Calculated properties

| formula | system | theory | remark | result |
|---|---|---|---|---|
| wet-chemical oxidation of the germanium–silicon bond in Ge(SiH3)2(OH)–SiH3 (SiGe cluster model) by aqueous peracetic acid | stepwise oxidation mechanism, 3 additional explicit waters, etchant concentration 1 mol/L | LC-ωPBE-D3(BJ)/SMD//B3LYP-D4 | this method missed its lab check; the vibrations don't confirm a saddle; ωB97M-V's barriers for Ge and SiGe are far above those from measured etch rates | Gibbs energy barrier at 25 °C (largest rise from the reactants or any minimum reached first) 88.9 kJ/mol; log10 of the Eyring rate per bond in s⁻¹ (25 °C, 1 mol/L of etchant) -2.8 |
| reaction of adsorbed cyclo[C(CH2)CCCCHCH] with adsorbed O to adsorbed cyclo[C(CH)CCCCHCH] and OH on Ru(10-15) | - | harmonic transition-state theory on RPBE//rev-vdW-DF2 | - | log10 of the forward rate constant in s⁻¹ (200 °C, per site at unit coverages) -2.7; log10 of the forward rate constant in s⁻¹ (300 °C, per site at unit coverages) 0.1; log10 of the forward rate constant in s⁻¹ (400 °C, per site at unit coverages) 2.1; log10 of the backward rate constant in s⁻¹ (300 °C, per site at unit coverages) 4.3 |
| gaseous WCl | name: tungsten monochloride | binary-encounter-Bethe (BEB) theory on Hartree-Fock orbitals with an ωB97M-V threshold | not checked against measurements; its ionization threshold is unsure; Hartree-Fock's electronic state may differ from DFT's | peak total electron-impact ionization cross section 9.35 Å²; electron energy at the peak of the ionization cross section 62 eV |
| amorphous InGaZnO4 of low density (5.24 g/cm³) | In atom (with a share of the trapped electrons; neighbours O at 2.13, 2.17 and 2.20 Å; nearest metal Zn at 2.58 Å; 2.58 Å from the defect) at interstitial H (charge -1; as a hydroxyl; nearest metals Ga at 2.4 Å, Zn at 2.5 Å, Zn at 2.5 Å, In at 2.6 Å and In at 3.1 Å) | HSE06 ΔSCF on r2SCAN geometries | not checked against measurements; a learned potential made the glass; metals trap two of the electrons, and in HSE06 such forms are almost never as stable as charge +1; includes a lasting rearrangement of the glass; without the cell's charged background, about 0.2 eV higher per unit of positive charge | core-level In 3d binding-energy shift (relative to its element's mean in the defect-free film) -0.33 eV |
| the gas-phase dissociation BF(OH) → B(OH) + F | - | PBE0-D3(BJ)//ωB97X-D3(BJ) | not checked against measurements | bond dissociation energy at 0 K 5.25 eV |
| freestanding HfO2 membrane with (100) faces and 8 cation layers, derived from the tetragonal P42/nmc polymorph | indexed with a = 3.6 Å, b = 3.6 Å, c = 5.2 Å, coverage of 3 H2O per 37 Å² on each surface | PBEsol on r2SCAN+rVV10 geometries | the same calculation in r2SCAN+rVV10 missed its lab check; it may have no barrier to the lower form; only metastable | surface energy (mean of both faces, relative to the crystal and free H2O at 0 K) -0.32 J/m2 |
| reaction Ti(CH3)Cl3* + Si* → Ti(CH3)Cl2* + SiCl* on Si-terminated C49-TiSi2(021) (axes a < c < b) | - | RPBE//rev-vdW-DF2 | - | activation barrier from the separately adsorbed reactants 0.57 eV |
| face-centered cubic Li | DFT-r2SCAN optimised crystal structure | GGA-PBEsol | - | mean Fermi velocity 8.48 ×10⁵ m/s |
| gaseous CFBrI2 | name: bromofluorodiiodomethane | PBE0-D3(BJ)//ωB97X-D3(BJ) | not checked against measurements | adiabatic ionization energy (the cation is rearranged) 9.10 eV; vertical electron affinity 1.14 eV; adiabatic electron affinity 1.92 eV; anion vertical detachment energy 2.70 eV |
| In-Ga-Zn oxide (amorphous, 1:1:2 metal atomic ratio) | O atom (bonded to 2 In and 1 Ga; 3.40 Å from the defect) at an O vacancy holding two H (charge +2; as one H on metal and a hydroxyl; the missing O was bonded to 2 In and 2 Zn; nearest metals Zn at 1.8 Å, In at 2.1 Å, In at 2.4 Å, Zn at 3.0 Å and Ga at 3.4 Å) | r²SCAN | not checked against measurements; a learned potential made the glass; without the cell's charged background, about 0.2 eV higher per unit of positive charge; with the core hole its sign may differ | initial-state O 1s binding-energy shift (relative to its element's mean in the defect-free film) 0.45 eV; initial-state O 1s binding-energy shift (relative to the same atom without the defect) 0.27 eV |
| HfCp(NMe2)3 adsorbed on 4H-SiC(0001), with one H on each top Si atom | adsorbed without dissociation, 1.02/nm² | r2SCAN+rVV10 | - | net Bader charge on the adsorbate -0.01 e; vacuum level shift on adsorption -0.08 eV |
| clean W(110) | reaction Hf(MeCp)2Me(OMe) → Hf(MeCp)2(OMe)* + Me* (Hf(MeCp)2Me(OMe) = methoxo(methyl)bis(methylcyclopentadienyl)hafnium) at a full inhibitor layer of pyridine (bound by pyridine → C5H4N* + ½ H2; 4.7 per nm²), 1.48 nm² slab cell, gas phase at 10 Pa | transition-state theory on r2SCAN+rVV10 | not checked against measurements; from a constrained structure, not a true saddle; the final products' energy is unknown; with estimated vibrations | log10 of the net rate per site in s⁻¹, ignoring competing reactions (150 °C) -52.8; log10 of the net rate per site in s⁻¹, ignoring competing reactions (250 °C) -43.7; log10 of the net rate per site in s⁻¹, ignoring competing reactions (350 °C) -37.5 |
| a free-standing (010) film of 6 cation layers cut from monoclinic (P21/c) ZrO2 | with 2 × (O replaced by 2 F) on each face per 27 Å² cell | r2SCAN+rVV10 | not checked against measurements | surface energy (mean of both faces, relative to the crystal and free HF and H2O at 0 K) -1.08 J/m2; energy relative to the bulk monoclinic (P21/c) phase and free HF and H2O at 0 K -300.3 meV per cation; energy change from the bare film (per O replaced by 2 F, taking up HF and giving off H2O, negative if favorable) -2.241 eV; magnitude of the difference between its faces' vacuum levels 0.00 eV; change in ionisation energy from the bare film (from the bulk band edge, mean of both faces) 0.96 eV |
| calcium and tantalum co-doped GaN, hexagonal BN-like polymorph with planarity enforced, 16.7% and 8.33% of cation sites respectively | 0 GPa, Ga36Ca8Ta4N48 quasirandom supercell, single configuration | GGA-PBEsol | the same calculation in HSE06 missed its lab check | computed band gap (counting any defect levels) 1.20 eV |
| the gas-phase reaction AlMe2(NEtMe) → AlHMe2 + MeN=CHMe | - | ωB97M(2)//PBE0-D3(BJ) | not checked against measurements | reaction enthalpy at 298 K 167.5 kJ/mol |
| gaseous HfF(OH)3 | name: fluorotrihydroxohafnium | ωB97X-D3(BJ) | - | Hirshfeld charge on the Hf atom 0.92 e; Hirshfeld charge on the F atom -0.30 e; Hirshfeld charge on each hydroxo ligand -0.21 e |